| compound | case | method | remark | activation barrier from the adsorbed reactant [eV] | reverse activation barrier from the separately adsorbed products [eV] |
|---|---|---|---|---|---|
| N$_2$H$_4$* dissociation to NH$_2$NH* and H* on the Rh(211) surface with 1.7 preadsorbed EtCp ligands per nm² | 1.78 nm² cell | r2SCAN+rVV10//rev-vdW-DF2 | the same calculation in rev-vdW-DF2 missed its lab check on clean surfaces' barriers; the slab's lower magnetic state isn't used | 0.70 | 1.13 |